First-principles data

When a (112̄0)-oriented B₂NP surface in R3m, No. 160 (8.7 Å thick layer) is calculated with DFT-PBE, the electron affinity is 4.59 eV.

When a two-dimensional crystal of Bi₄S₃Se₃ is calculated with rVV10, the electron affinity is 4.49 eV.